At the r2SCAN level, the silver nickel telluride AgNiTe2 (R-3m) shows a net magnetization of 0.072 T and a spin polarisation at the Fermi level of 4 %.
According to r2SCAN, the calcium platinum arsenide CaPt5As2 (Immm) has an absorption cross section per unit volume of a small sphere in water from 400 to 700 nm of 17 μm²/μm³ and an absorption cross section per unit volume of a small sphere in water from 700 to 1350 nm of 6.0 μm²/μm³.
According to r2SCAN, CuScSnSe3 (Cmcm) has an average Bader volume of Cu of 13.4 Å^3, an average Bader volume of Sc of 10.9 Å^3, an average Bader volume of Sn of 22.6 Å^3 and an average Bader volume of Se of 28.3 Å^3.
At the r²SCAN+rVV10 level, Sn6PTe3S2 (C2/m) shows an unscreened Drude plasma energy of 3.78 eV, an unscreened plasma energy (minimum over polarisation directions) of 3.58 eV, a lowest bulk plasmon energy of 15.53 eV, a quasi-static Q_LSPR (−ε1/ε2) at 633 nm of 0.06, an αs (opaque sample) of 38 % and a luminous transmittance T_lum for a 10 nm thin film of 10 %.
According to r²SCAN+rVV10, the thallium yttrium protactinium selenide Tl2Y2PaSe6 (C2/m) has an onset of opposite-spin states below the top of the valence band of 1.10 eV and a CBM offset between the two spin channels of 0.20 eV.
According to r2SCAN, AuIrSe2 (R-3m) has a mn* parallel to the (001) plane of 0.36 m0 and a me* along c of 0.25 m0.
At the r2SCAN level, FeCoGaAl intermetallic (I-4m2) shows an ε2 at 0.5 eV excluding the intraband (Drude) term of 18, an ε2 at 0.75 eV excluding the intraband (Drude) term of 22, an ε2 at 1 eV excluding the intraband (Drude) term of 23, an ε2 at 1.25 eV excluding the intraband (Drude) term of 33, an ε2 at 1.5 eV excluding the intraband (Drude) term of 29 and an ε2 at 2 eV excluding the intraband (Drude) term of 21.
At the r²SCAN+rVV10 level, SrLa3Bi4 intermetallic (P2/c) shows a DOS at EF with SOC of 0.42 per eV per atom.
According to r²SCAN+rVV10, CsBiSiS4 (P21/c) has a CBM effective mass of 1.10 m0.
According to r2SCAN, Sr3CaPd intermetallic (Cm) has a shear modulus G of 9.2 GPa, a Young modulus of 23.4 GPa, a Poisson ratio (ν) of 0.28, a density of 3.33 g/cm^3, a bulk modulus of 16.6 GPa and a universal elastic anisotropy index of 1.3.
According to r2SCAN, NaAg5F8 (C2) has a number of 4d electrons per silver atom in filled states of 9.7, an occupied Ag 4d band centre relative to the VBM of -1.64 eV, a number of 2p electrons per fluorine atom in filled states of 5.7 and an occupied F 2p band centre relative to the VBM of -3.59 eV.
At the HSE06 level, the copper manganese fluoride CuMn2F9 (P-3m1) shows a largest absolute integrated magnetization in any Mn atomic sphere of 3.03 Bohr magnetons and a largest absolute integrated magnetization in any Cu atomic sphere of 0.92 Bohr magnetons.